DFT results

When 10H-SiC in P3m1, #156 is calculated with HSE06@PBE, the computed minimum direct band gap is 4.180 eV. Experimentally, SiC (3C, F-43m) has a smallest direct gap of 6.0 eV (298 K).

When Cd<sub>2</sub>SSe in P3m1, #156 (biaxially strained by +1.5% in the (11-20) plane) is calculated with PBE+D3(BJ), the computed minimum direct band gap is 0.813 eV.

We ran rSCAN on SnGeS<sub>2</sub> in P4mm, #99 and found that its computed minimum direct band gap is 0.599 eV.

We ran HSE06@PBE on Al2SeS in P-6m2 (on the lattice of Ga2SeS) and found that its computed minimum direct band gap is 2.870 eV.

When Zn<sub>2</sub>SnGeO<sub>6</sub> in R3, #146 (ε<sub>biax</sub> = +2.25% in the (0001) plane, all other strains zero) is calculated with GGA-PBEsol, the computed minimum direct band gap is 1.648 eV.

When PdP2 in C2/c is calculated with r²SCAN (remark: doubtful), the computed minimum direct band gap is 1.036 eV.

We ran PBE0 on indium gallium aluminum arsenide (InGaAlAs<sub>3</sub>) in Pmm2, #25 (+0.75% [001] uniaxial strain) and found that its computed minimum direct band gap is 1.968 eV.

We ran HSEsol on cubic PbZrO<sub>3</sub> in Pm-3m, #221 and found that its computed minimum direct band gap is 3.389 eV.